Simulation summary

[r²SCAN] AlRuO4 (Pnc2): spin polarisation of the current along its most favourable direction = 0.0 %, maximum altermagnetic splitting ΔE_max = 0.00 eV, mean altermagnetic spin-splitting energy ⟨ΔE⟩ = 0.000 eV, energy of the lowest non-altermagnetic order relative to the lowest altermagnetic order = -20.0 meV per magnetic atom
[r2SCAN+U] CsMnCl3 (R-3m): spin polarisation of the current along its most favourable direction = 0.0 %, maximum altermagnetic splitting ΔE_max = 0.00 eV, mean altermagnetic spin-splitting energy ⟨ΔE⟩ = 0.000 eV